Simulation summary

Crystal  Case  Theory  Breaking Ru-C bond distance at the TS [Å]  ν‡ (magnitude of the imaginary frequency, fixed slab) [cm^-1]  net QTAIM charge on the adsorbate in the transition state [e]  ZPE(TS) − ZPE(reactant state) [eV]
reaction Ru(acac)2(CO)2* → Ru(acac)2(CO)* + CO* on Al-terminated RuAl(100) precovered with 1.9 CH3CH(CH2)CH3 per nm²  1.61 nm² cell, acac: acetylacetonate  rev-vdW-DF2  2.74  74  -4.06  0.00
the reaction Ru(acac)2(CO)2* → Ru(acac)2(CO)* + CO* on Ru(0001) precovered with 5.0 O per nm²  1.59 nm² cell, acac: acetylacetonate  rev-vdW-DF2  2.57  97  -0.78  0.00